Task: estimate the DFT (r2SCAN) result for Ag8InGa2 [C2/m].
Answer: Ag 4d electron count per atom (filled states) 9.8, normalized first moment of the occupied Ag 4d projected density of states about E_F -5.17 eV, In 5s electron count per atom (filled states) 1.4, normalized first moment of the occupied In 5s projected density of states about E_F -6.04 eV, In 5p electron count per atom (filled states) 2.6 and normalized first moment of the occupied In 5p projected density of states about E_F -3.40 eV

Task: estimate the DFT (r2SCAN) result for Cu2 Ge1 Mg1 [Cmcm, orthorhombic].
Answer: worst-axis ρ_0λ 13.2 ×10⁻¹⁶ Ω m²

Q: What does GW (G₀W₀@r²SCAN) give for Cu2 S3 Si1 [Imm2, orthorhombic]?
A: The Z_VBM is 0.71 and the quasiparticle weight at the conduction band minimum is 0.75.

Q: What does DFT (r2SCAN) give for Ni3 Si2 Y2 [C2/m, monoclinic]?
A: The width of the energy range where the principal components of Re ε differ in sign is 0.00 eV and the average imaginary part of the interband relative permittivity (800–2500 nm) is 29.